[PBE] SnHfS4 [Cmmm, orthorhombic], (001) in-plane biaxial strain of +1% (remark: doubtful): average DOS within approximately ±0.2 eV of the Fermi level = 0.067 states/eV per atom